First-principles data

[DFT (r2SCAN)] Fe3Ir8 (C2/m): volume = 13.7 A^3/atom
[hybrid DFT (HSE06)] Ba₂Ti₁₁O₂₄ (P1̄): volume = 12.0 A^3/atom